Within RPBE-D3//r2SCAN+rVV10, O2 adsorbed on bare rutile TiO2(110) (coverage 0.87 per nm², intact) (remark: not checked against measurements; depends on the slab's thickness) is found to have a binding energy to the surface (negative if bound) of -0.11 eV. Within RPBE-D3//r2SCAN+rVV10, 3-hexyne adsorbed on Si(100)-(2×1), with one H on each dimer atom (coverage 0.85 per nm², intact) (remark: not checked against measurements; at best metastable, as a reacted form is lower in r2SCAN+rVV10) is found to have a binding energy to the surface (negative if bound) of -0.37 eV. CO adsorbed on amorphous HfO2 with 6.7 OH per nm² (coverage 0.84 per nm², intact) was studied in HSE06-D3//r2SCAN+rVV10 (remark: not checked against measurements; one small patch, and a learned potential made the glass), where its binding energy to the surface (negative if bound) equals -0.44 eV. Within RPBE//rev-vdW-DF2, Si(CH3)3(OC(CF3)(CHC(CF3)(O))) adsorbed on Ir(111) (remark: the same calculation in rev-vdW-DF2 missed its lab check) is found to have a ΔE_ads (negative for stable adsorption) of 0.73 eV and a formation energy w.r.t. CH₄(g), SiH₄(g), H₂O(g), HF(g) and H₂(g) of 12.83 eV. Al(C2H5)2Cl adsorbed on Al/Ni-terminated NiAl(110) was studied in rev-vdW-DF2 (remark: this method missed its lab check), where its ΔE_ads (negative for stable adsorption) equals -1.34 eV and its formation energy relative to Al(s), CH₄(g), HCl(g) and H₂(g) equals 0.39 eV. AsH3 adsorbed on bare α-Al2O3(0001) (coverage 0.73 per nm², intact) was studied in r2SCAN+rVV10 (remark: not checked against measurements), where its binding energy to the surface (negative if bound) equals -0.79 eV. Si(OEt)4 adsorbed on bare Ge(100), with buckled dimers (p(2×2)) (associative (non-dissociative) adsorption at 0.78 nm⁻²) was studied in RPBE-D3//r2SCAN+rVV10 (remark: the same calculation in r2SCAN+rVV10 missed its lab check), where its binding energy to the surface (negative if bound) equals -0.91 eV. Hf(NEtMe)4 adsorbed on bare CoSi2(111), ending in a Si-Co-Si trilayer (coverage 0.91 per nm², intact) was studied in vdW-DF2 (remark: not checked against measurements), where its binding energy to the surface (negative if bound) equals -1.00 eV.